Calculated properties

Within rev-vdW-DF2, HBr3 [P2_1/m] is found to have a mean distance from the Br site to its first shell of neighbours of 2.055 Å.

Sn3Br8 [P2_1/c] was studied in r2SCAN+rVV10, where its mean distance from the Br site to its first shell of neighbours equals 2.687 Å.